{"formula": "Mg5HgS6", "sg": "P3m1", "xc": "DFT-PBEsol", "heat of formation [eV per atom]": -1.22}